When LaAu4In2 in I4/mmm is calculated with DFT-r2SCAN, the bare plasma frequency ω_pl is 4.54 eV, the rms Fermi velocity ⟨v_F²⟩^(1/2) is 7.46 ×10⁵ m/s, the ρλ is 18.6 ×10⁻¹⁶ Ω m², the plasma frequency along the direction where it is lowest is 4.34 eV, the maximum Drude plasma frequency is 4.64 eV and the ρλ product along the best axis is 17.4 ×10⁻¹⁶ Ω m².